Calculated properties

compound & theory & spin magnetic moment of Cr [Bohr magnetons] \\
\hline
Ca$_{3}$Cr$_{2}$Si$_{3}$O$_{12}$ garnet & RPBE & 2.44 \\